Computed values

[PET-MAD corrected by r2SCAN, by classical dynamics] α-Na3PO4 in P-421c, element: Na, temperature: 600, vacancies: 2: activation energy for Na diffusion with 2% Na vacancies from MD with a DFT-corrected potential = 0.32 eV